Formula  Case  Functional  Remark  Result
amorphous InGaZnO4 with a low mass density of 4.75 g cm⁻³  O atom (bonded to 1 In, 1 Ga and 1 Zn at 1.88 to 2.07 Å), defect-free, quenched sample 8  HSE06 on r2SCAN geometries  such values missed their lab check; a learned potential made the glass  quadrupole coupling C_Q of ¹⁷O 5.54 MHz
(OH + H)/Ge(100)-(2×1) (one pair per dimer, all OH on one side of the row)  N atom (in C9H24HfN3; bonded to 2 C and Hf; one of 3 alike) of the adsorbed product of the step O-H* + Hf(NEtMe)4 → O-Hf(NEtMe)3* + HNEtMe, coverage 0.78 per nm²  r2SCAN+rVV10  the product may have lower forms  bond length N-C 1.45 Å; bond length N-Hf 2.03 Å; height above the adsorbate-free surface's top heavy atom 2.1 Å
isolated W adatom on a pseudomorphic Pt monolayer on Ru(0001)  -  r2SCAN+rVV10  not checked against measurements; the added element's arrangement is assumed  hopping diffusion barrier in the easiest direction 0.290 eV; barrier for exchange with a surface atom 0.923 eV
reaction Al(dmap)Cl2* → AlCl2* + dmap* on Al-terminated θ-CuAl2(001)  dmap: 1-dimethylamino-2-propoxide  RPBE//rev-vdW-DF2  -  activation barrier from the adsorbed reactant 1.45 eV; energy of the transition state relative to the gas-phase reactant 0.98 eV
H3PO4 + Si(OH)(OSiH3)(NHSiH3)2 → SiH3(NH2) + Si(OH)(OSiH3)(NHSiH3)(OP(O)(OH)2) in aqueous solution  undissociated molecules at 1 mol/L in pure water, no explicit solvent  ωB97M-V/SMD//B3LYP-D4  checked against only a few measurements  Gibbs energy of reaction at 25 °C -32.7 kJ/mol; electronic energy of reaction -40.7 kJ/mol
aqueous Hf-O scission with HF2⁻ as the etching species (Hf(OH)3-OHf(OH)3 cluster for HfO2)  no further explicit waters, etchant at 1 mol/L, a path on which the metal first binds the new group  PBE0-D3(BJ)/SMD//B3LYP-D4  this method missed its lab check; in ωB97M-V/SMD it lies below a neighboring minimum, so is no barrier from that side; includes the metal's uptake of water; the metal may hold too few waters; with so few waters the separated reactants lie too high, so the etchant seems too reactive; forms with a further bridge, which can be much lower, were left out  Gibbs energy of the first transition state relative to the separated reactants (Hf-F forms and H transfer, 25 °C) 5.1 kJ/mol
cyclo[C(CH3)CH2CH2CH2CH2]* + * → cyclo[C(CH3)CH2CH2CH2CH]* + H* over Ir(111)  -  optB88-vdW//rev-vdW-DF2  not checked against measurements  reaction energy (each species adsorbed separately) -0.37 eV
one H substituting for O in amorphous In-Ga-Zn oxide (In:Ga:Zn = 4:1:1)  mean over sites  HSE06 (relaxed in HSE06) + transition-state theory with r2SCAN prefactors  a learned potential made the glass; not checked against measurements; in r2SCAN it would probably ionise first at some sites  log10 of the lowest-barrier hop's rate per second (charge +1, H moves among the metals, at 100 °C) -7.9; log10 of the lowest-barrier hop's rate per second (charge +1, H moves among the metals, at 250 °C) -1.8; log10 of the lowest-barrier hop's rate per second (charge +1, H moves among the metals, at 400 °C) 1.6
the aqueous equilibrium [VO2(H2O)4]⁺ + H3PO4 ⇌ [VO2(H3PO4)(H2O)3]⁺ + H2O  ligand, in any protonation state: phosphate  ωB97M-V/SMD//B3LYP-D4 with 12 explicit outer waters  not checked against measurements, and ωB97M-V/SMD's mean absolute error on binding constants is 1.8 log units; a species often fell apart among outer waters  log10 of the equilibrium constant at 25 °C -3.2; standard Gibbs energy of reaction at 25 °C 18.1 kJ/mol
HfO2/GaN(0001) stack  Hf atom (bonded to 3 O at 1.97 to 2.11 Å and 3 N at 2.24 to 2.31 Å; 0.5 Å into the amorphous HfO2 from the interface at the N face (000-1) of GaN) in a stack  PBEsol ΔSCF on HSE06 geometries  atoms' shifts narrowly missed their lab check; one small model of the interface; the frozen core made Hf's shifts 21% too large in test molecules  core-level Hf 4f binding-energy shift (relative to the mean line inside the amorphous HfO2) -0.26 eV; initial-state part of the Hf 4f shift (relative to the mean line inside the amorphous HfO2) -0.11 eV; final-state (screening) part of the Hf 4f shift (relative to the mean line inside the amorphous HfO2) -0.15 eV
HNMe2 adsorbed on bare NiSi(010), in the setting Pnma, whose b is the shortest axis  coverage 0.89 per nm², intact  r2SCAN+rVV10  the thin slab distorts; the surface is metastable, as it has a lower form  deformation energy of the surface 0.04 eV; deformation energy of the adsorbate 0.06 eV; interaction energy of the deformed adsorbate and surface -1.87 eV; nonlocal dispersion term of the adsorption energy -0.34 eV
ABC-type thermal ALD of Mo on Mo(321) (A = Mo(CO)6, B = O2, C = H2)  doses: 10 Pa for 2 s then 100 Pa for 10 s then 100 Pa for 10 s, with 5 s purges  a mean-field microkinetic model on rev-vdW-DF2 (worse than guessing on published processes)  this model missed its lab check; every site acts as a step edge in the model; the model has no sink for the precursor's carbon, so any that stays limits growth; saturation is unsure, as dense layers rebuild the surface; self-limited growth, with solid MoO2 favoured  net Mo growth per cycle (100 °C) 2.7 atoms/nm²